WOF5²⁻ (aq), octahedrally coordinated, doublet spin state by ωB97M-V/SMD//B3LYP-D4 with 12 explicit outer waters -> total intrinsic atomic orbital charge on the outer waters -0.36 e
[NiI2(H2O)4](aq), octahedral, spin multiplicity 3 by ωB97M-V/SMD//B3LYP-D4 with 12 explicit outer waters -> total intrinsic atomic orbital charge on the outer waters 0.16 e